Simulation summary

r²SCAN molecular dynamics gives the recoil ejection of Ga from the surface of GaN(101̄0) surface without adsorbates (10.3 eV Ga recoil perpendicular to and away from the surface, site 0.26 Å below the outermost atom, 3 Ga–N surface bonds, cell area 0.99 nm², 0 K, one run) a rise of the Ga (at 98.93 fs) of 3.55 Å, a rise of the Ga (at 121.38 fs) of 4.03 Å and a rise of the Ga (at 146.64 fs) of 4.51 Å.